Computed values

Task: estimate the B3LYP-D4/C-PCM result for the intermediate in the aqueous cleavage of the Si-Si bond of Si(SiH3)(SnH3)(OH)-SiH3 (a cluster model of SiGeSn) by HF2⁻ (3 further explicit waters, etchant at 1 mol/L, associative path; at this point: adduct).
Answer: r(Si–Si_leaving) 2.340 Å, new Si–F bond length 1.713 Å and angle subtended at the central atom by the added group and the leaving group 101 degrees

Q: What does B3LYP-D4/C-PCM give for aqueous SiH(OH)-Si on an edge of a ten-atom cage cut from silicon and capped with H, as on a (100) face (before any attack on the bond shown by the dash)?
A: The r(Si–Si_leaving) is 2.351 Å.

Task: estimate the B3LYP-D4/C-PCM result for the third transition state in the aqueous cleavage of the Si-Si bond of Si(OH)3-SiH3 (a cluster model of silicon) by water (1 further explicit water, in pure water, associative path; at this point: 2 H transfers).
Answer: r(Si–Si_leaving) 4.146 Å and imaginary frequency magnitude 1081 cm⁻¹

Q: What does B3LYP-D4/C-PCM give for the second intermediate in the aqueous cleavage of the Si-Si bond of Si(OH)3-SiH3 (a cluster model of silicon) by F⁻ (2 further explicit waters, etchant at 1 mol/L, associative path; at this point: with the bond broken and a new group on the center)?
A: The r(Si–Si_leaving) is 4.086 Å, the new Si–F bond length is 1.613 Å and the angle subtended at the central atom by the added group and the leaving group is 154 degrees.

Q: What does B3LYP-D4/C-PCM give for SiH2(OH)-SiH2CH3 in water (starting structure, before any attack on the bond at the dash)?
A: The r(Si–Si_leaving) is 2.350 Å.

Q: What does B3LYP-D4/C-PCM give for the first transition state in the aqueous oxidation of the Si-Si bond of SiH(OH)-Si on an edge of a ten-atom cage cut from silicon and capped with H, as on a (100) face (a cluster model of silicon) by peracetic acid (3 further explicit waters, etchant at 1 mol/L, multistep oxidation; at this point: Si-O forms and 3 H transfers)?
A: The r(Si–Si_leaving) is 2.358 Å, the imaginary frequency magnitude is 471 cm⁻¹, the internuclear distance of the nascent Si–O bond is 1.951 Å and the angle between the forming bond and the leaving-group bond is 92 degrees.

Task: estimate the B3LYP-D4/C-PCM result for the transition state in the aqueous cleavage of the Si-Si bond of SiH3-SiH3 (a cluster model of silicon) by HF with H3O⁺ (3 further explicit waters, etchant at 1 mol/L, its parts already together, direct path with no adduct; at this point: Si-F forms, Si-Si breaks and 3 H transfers).
Answer: r(Si–Si_leaving) 2.821 Å, imaginary frequency magnitude 85 cm⁻¹, internuclear distance of the nascent Si–F bond 1.729 Å and angle between the forming bond and the leaving-group bond 168 degrees

Task: estimate the B3LYP-D4/C-PCM result for the third transition state in the aqueous cleavage of the Si-Si bond of SiH2(SiH3)-SiH3 (a cluster model of silicon) by HF2⁻ (3 further explicit waters, etchant at 1 mol/L, associative path; at this point: Si-F forms and H transfer).
Answer: r(Si–Si_leaving) 4.274 Å, imaginary frequency magnitude 120 cm⁻¹, internuclear distance of the nascent Si–F bond 2.406 Å and angle between the forming bond and the leaving-group bond 92 degrees

Task: estimate the ωB97X-D3(BJ) result for the gas-phase silylation SiCl4 + Si2H6 → SiH3SiCl3 + SiH3Cl.
Answer: Si-Si distance (new bond in the first product) 2.31 Å, Si-Si Mayer bond order (new bond in the first product) 0.94, Hirshfeld charge of the reaction-site Si atom in the first product 0.26 e, length of the newly formed Si–Cl bond in the second product 2.05 Å, MBO of the newly formed Si–Cl bond in product 2 1.13 and q_Hirshfeld(Si) in product 2 0.34 e

Task: estimate the B3LYP-D4/C-PCM result for the first intermediate in the aqueous cleavage of the Si-Si bond of Si(OSiH3)2(SiH3)-SiH3 (a cluster model of silicon under its native oxide) by F⁻ (3 further explicit waters, etchant at 1 mol/L, associative path; at this point: adduct).
Answer: r(Si–Si_leaving) 2.353 Å, new Si–F bond length 1.852 Å and angle subtended at the central atom by the added group and the leaving group 89 degrees

Task: estimate the B3LYP-D4/C-PCM result for the third intermediate in the aqueous cleavage of the Si-Si bond of SiH2(OH)-SiF3 (a cluster model of silicon) by F⁻ (3 further explicit waters, etchant at 1 mol/L, associative path; at this point: with the bond broken and a new group on the center).
Answer: r(Si–Si_leaving) 5.055 Å, new Si–F bond length 1.681 Å and angle subtended at the central atom by the added group and the leaving group 140 degrees

Q: What does ωB97X-D3(BJ) give for the addition channel of the gas-phase OsO4 + Si2H6 reaction leading to OsO2(SiH3O)2?
A: The Si–Si distance of the broken bond in the product is 4.16 Å, the Mayer bond index of the former Si–Si bond in the product is 0.00, the Si-O distance (shorter new bond in the product) is 1.67 Å, the Si-O Mayer bond order (shorter new bond in the product) is 1.02, the Si-O distance (longer new bond in the product) is 1.68 Å and the Si-O Mayer bond order (longer new bond in the product) is 1.01.

Q: What does B3LYP-D4/C-PCM give for the second transition state in the aqueous cleavage of the Si-Si bond of SiH(OSiH3)(SiH3)-SiH3 (a cluster model of silicon's native oxide) by HF2⁻ (3 further explicit waters, etchant at 1 mol/L, associative path; at this point: Si-Si breaks)?
A: The r(Si–Si_leaving) is 3.785 Å and the imaginary frequency magnitude is 53 cm⁻¹.

Task: estimate the B3LYP-D4/C-PCM result for the third transition state in the aqueous cleavage of the Si-Si bond of SiH(OSiH3)(SiH3)-SiH3 (a cluster model of silicon's native oxide) by HF2⁻ (3 further explicit waters, etchant at 1 mol/L, associative path; at this point: 2 H transfers).
Answer: r(Si–Si_leaving) 3.873 Å and imaginary frequency magnitude 313 cm⁻¹

Q: What does B3LYP-D4/C-PCM give for the intermediate in the aqueous oxidation of the Si-Si bond of SiHF-Si on an edge of a ten-atom cage cut from silicon and capped with H, as on a (100) face (a cluster model of silicon) by HO2⁻ (3 further explicit waters, etchant at 1 mol/L, multistep oxidation; at this point: adduct)?
A: The r(Si–Si_leaving) is 2.355 Å, the new Si–O bond length is 1.859 Å and the angle subtended at the central atom by the added group and the leaving group is 95 degrees.

Q: What does B3LYP-D4/C-PCM give for the third transition state in the aqueous cleavage of the Si-Si bond of Si(SiH3)(PH2)(OH)-SiH3 (a cluster model of silicon with phosphorus) by F⁻ (3 further explicit waters, etchant at 1 mol/L, associative path; at this point: H transfer)?
A: The r(Si–Si_leaving) is 4.038 Å and the imaginary frequency magnitude is 891 cm⁻¹.

Task: estimate the B3LYP-D4/C-PCM result for the first intermediate in the aqueous cleavage of the Si-Si bond of Si(SiH3)2F-SiH3 (a cluster model of silicon) by OH⁻ (3 further explicit waters, etchant at 1 mol/L, associative path; at this point: adduct).
Answer: r(Si–Si_leaving) 2.351 Å, new Si–O bond length 1.851 Å and angle subtended at the central atom by the added group and the leaving group 95 degrees

Q: What does B3LYP-D4/C-PCM give for the first transition state in the aqueous cleavage of the Si-Si bond of SiH2(OH)-Si(SiH3)(GeH3)2 (a cluster model of SiGe) by HF (3 further explicit waters, etchant at 1 mol/L, associative path; at this point: Si-F forms and 2 H transfers)?
A: The r(Si–Si_leaving) is 2.367 Å, the imaginary frequency magnitude is 540 cm⁻¹, the internuclear distance of the nascent Si–F bond is 1.955 Å and the angle between the forming bond and the leaving-group bond is 86 degrees.

Q: What does B3LYP-D4/C-PCM give for the second transition state in the aqueous oxidation of the Si-Si bond of SiH(SiH3)F-SiH3 (a cluster model of silicon) by peracetic acid (3 further explicit waters, etchant at 1 mol/L, multistep oxidation; at this point: Si-O forms, Si-Si breaks, O-O breaks and 2 H transfers)?
A: The r(Si–Si_leaving) is 2.442 Å and the imaginary frequency magnitude is 495 cm⁻¹.

Q: What does B3LYP-D4/C-PCM give for the second transition state in the aqueous cleavage of the Si-Si bond of SiH(SiH3)2-SiH3 (a cluster model of silicon) by HF with acetic acid (3 further explicit waters, etchant at 1 mol/L, its parts already together, associative path; at this point: Si-Si breaks and H transfer)?
A: The r(Si–Si_leaving) is 3.386 Å and the imaginary frequency magnitude is 770 cm⁻¹.

Q: What does B3LYP-D4/C-PCM give for the transition state in the aqueous cleavage of the Si-Si bond of SiH2(OH)-SiH2BH3⁻ (a cluster model of boron-doped silicon) by water (3 further explicit waters, in pure water, direct path with no adduct; at this point: Si-O forms, Si-Si breaks and 4 H transfers)?
A: The r(Si–Si_leaving) is 3.066 Å, the imaginary frequency magnitude is 230 cm⁻¹, the internuclear distance of the nascent Si–O bond is 1.688 Å and the angle between the forming bond and the leaving-group bond is 80 degrees.

Q: What does B3LYP-D4/C-PCM give for the first intermediate in the aqueous cleavage of the Si-Si bond of Si(GeH3)2(OH)-SiH3 (a cluster model of SiGe) by HF2⁻ (3 further explicit waters, etchant at 1 mol/L, associative path; at this point: adduct)?
A: The r(Si–Si_leaving) is 2.349 Å, the new Si–F bond length is 1.815 Å and the angle subtended at the central atom by the added group and the leaving group is 87 degrees.

Task: estimate the B3LYP-D4/C-PCM result for the second intermediate in the aqueous cleavage of the Si-Si bond of Si(SiH3)2F-SiH3 (a cluster model of silicon) by F⁻ (3 further explicit waters, etchant at 1 mol/L, associative path; at this point: with the bond broken and a new group on the center).
Answer: r(Si–Si_leaving) 3.346 Å

Task: estimate the B3LYP-D4/C-PCM result for the second intermediate in the aqueous cleavage of the Si-Si bond of SiF-Si across the dimer of a nine-atom cage cut from Si(100) and capped with H (a cluster model of silicon) by OH⁻ (3 further explicit waters, etchant at 1 mol/L, associative path; at this point: with the bond broken and a new group on the center).
Answer: r(Si–Si_leaving) 4.480 Å, new Si–O bond length 1.643 Å and angle subtended at the central atom by the added group and the leaving group 68 degrees